## OH-terminated wz-CoO(0001), 5.7 bridge-bonded OH per nm², a model for cobalt's native oxide, reaction BuSH → SBu* + H* (by S-H scission; BuSH = butanethiol), 1.40 nm² cell
r2SCAN+rVV10 results
remark: this method missed its lab check on barriers; a lower path may exist; an unconfirmed saddle; includes a rearrangement of the surface
barrier height measured from the adsorbed state: 0.21 eV

## the aqueous cleavage of the Si-Si bond of SiF2-Si on an edge of a ten-atom cage cut from silicon and capped with H, as on a (100) face (a cluster model of silicon) by HF2⁻, 3 further explicit waters, etchant at 1 mol/L, associative path
PBE0-D3(BJ)/SMD//B3LYP-D4 results
remark: this method missed its lab check; rough, as its top isn't a saddle
Gibbs free energy barrier at 25 °C (largest rise from the reactants or any preceding minimum): 53.2 kJ mol⁻¹
log10(k_Eyring/s⁻¹) per bond at 25 °C with 1 mol/L etchant: 3.5

## EtCp adsorbed on Co/Si-terminated CoSi2(110)
RPBE//rev-vdW-DF2 results
remark: the same calculation in rev-vdW-DF2 missed its lab check
formation energy relative to CH4(g) and H2(g): 8.15 eV

## Rh(CO)3 adsorbed on Rh(111) precovered with 4.0 O per nm², 1.01 nm² cell
optB88-vdW//rev-vdW-DF2 results
remark: the same calculation in rev-vdW-DF2 missed its lab check on clean surfaces; the layer rearranges into a higher form than its reference, and a lower one may exist; the search may have missed a lower arrangement of the layer
formation energy w.r.t. Rh(s) + CH4(g) + H2O(g) + H2(g): 3.72 eV
change in adsorption energy relative to the clean surface (positive = weaker binding): 0.53 eV

## one antimony atom on free-standing monolayer 1H-WSe2 with oxygen in place of one selenium of the upper face
rev-vdW-DF2 on r2SCAN+rVV10 geometries results
remark: the same calculation in r2SCAN+rVV10 missed its lab check
depth of the deepest binding site below the free-atom energy (positive if bound): 0.43 eV
transition-state energy relative to the isolated atom, for passage through the sheet: 4.62 eV
relative energy of the deepest site (zero: adatom on pristine sheet): -0.13 eV
energy at the top of the pass-through path measured from the adatom state on the pristine monolayer: 4.91 eV

## amorphous Ga-Zn oxide (Ga:Zn = 1:2), O atom (neighbours Ga at 1.81 Å (which has 4 O), Zn at 1.93 Å (4 O), Zn at 1.95 Å (4 O); 3.37 Å from the defect) at an O vacancy holding one H (charge -1; as H on metal; the missing O was bonded to 2 Ga and 1 Zn; nearest metals Zn at 1.6 Å, Ga at 1.8 Å, Zn at 3.0 Å, Ga at 3.2 Å and Zn at 3.3 Å)
DFT (r2SCAN) results
remark: not checked against measurements; a learned potential made the glass; metals trap two of the electrons, and in HSE06 such forms are almost never as stable as charge +1; without the cell's charged background, about 0.2 eV higher per unit of positive charge; with the core hole its sign may differ
O 1s binding energy shift in the initial-state approximation, relative to the O mean in the pristine film: 0.16 eV
ΔEB(O 1s, initial state) with respect to the same site in the defect-free cell: -0.88 eV

## beta-Ga2O3 [C2/m], C on O's site next to interstitial H, charge -1, on the O site with 3 Ga at 1.84 to 1.94 Å, atom: Ga with 1 C at 1.94 Å and 5 O at 1.97 to 2.19 Å, 1.9 Å from the defect
DFT (r2SCAN) results
ground-state q_Bader(Ga): 1.80 e
Δq_Bader(Ga) relative to the pristine bulk: -0.20 e

## gas-phase dissociative electron attachment e⁻ + AlCl2(OtBu) → AlCl2 + OtBu⁻
ωB97M-V//ωB97X-D3(BJ) results
remark: not checked against measurements
thermodynamic threshold (T = 0 K): 3.21 eV

## H-passivated Si(100)-2×1 with each dimer atom bonded to one H, reaction Si-H* + Hf(NEtMe)4 → Si-Hf(NEtMe)3* + HNEtMe (Hf(NEtMe)4 = tetrakis(ethylmethylamido)hafnium), 1.18 nm² cell, gas at 10 Pa
transition-state theory on optB88-vdW//r2SCAN+rVV10 results
remark: r2SCAN+rVV10 missed its lab check on sticking probabilities; crowded by its periodic images
log10(r_net / s⁻¹) per site at 150 °C, competing reactions neglected: -0.3
log10(r_net / s⁻¹) per site at 250 °C, competing reactions neglected: -1.1
log10(r_net / s⁻¹) per site at 350 °C, competing reactions neglected: -1.7
log10(r_net / s⁻¹) per site at 450 °C, competing reactions neglected: -2.1

## gas-phase EI fragmentation pathway GeCl3(OH) + e⁻ → [GeCl3]⁺ + OH + 2e⁻
B2GP-PLYP-D3(BJ)//ωB97X-D3(BJ) results
remark: not checked against measurements
thermodynamic threshold (T = 0 K): 12.61 eV

## 4H-silicon carbide, Ni dopant on a Si site (NiSi), 4H polytype, charge +1, spin 1/2, on the hexagonal site of Si, about Cs symmetry, nucleus: Ni with 4 C at 1.92 to 1.94 Å, part of the defect and with the most spin
hybrid DFT (HSE06) results
remark: not checked against measurements
nuclear quadrupole coupling constant e²qQ/h of ⁶¹Ni: -39.9 MHz
ηQ: 0.08

## tungsten (W) [Im-3m], platinum replacing tungsten at the pure edge (1/2)⟨111⟩ dislocation, Burgers vector 1/2⟨111⟩, line along ⟨112⟩, glide plane (110), one defect per 7.7 Å of line
DFT (PBEsol) results
remark: the same calculation in r2SCAN missed its lab check
defect–dislocation interaction energy, with attraction counted as positive: 1.46 eV

## Al/Ir-terminated IrAl(110) with one Ir atom 4.4 Å below the surface replaced by Ti
RPBE on rescaled rev-vdW-DF2 geometries results
remark: the same calculation in rev-vdW-DF2 missed its lab check on pure metals
substitution energy of Ti for Ir relative to bulk Ti and bulk Ir: 1.53 eV

## Zn and Ti co-doped wurtzite AlN (16.7% and 16.7% of cation sites, respectively), stress-free, one quasi-random Al32Zn8Ti8N48 cell, lowest unconstrained path found for polarization reversal in 48 formula units
DFT-LDA results
remark: not checked against measurements
activation barrier for ferroelectric switching: 84.9 meV per formula unit

## (021) twin grain boundary in monoclinic ZrO2
hybrid DFT (HSE06) results
remark: not checked against measurements; a lower structure may exist; may depend on the cell's size
EGB: 1.461 J/m²

## aqueous [Co(C2HO4)(H2O)5]⁺, octahedral, quartet, ligand bound by 1 carboxyl O, protonated at carboxyl O; ligand, in any protonation state: oxalate
ωB97M-V/SMD//B3LYP-D4 with no outer waters results
WBI of the Co–O bond to the ligand's carboxyl group: 0.18
lowest Co–OH2 Wiberg bond index: 0.15
maximum cobalt–water bond order (Wiberg): 0.17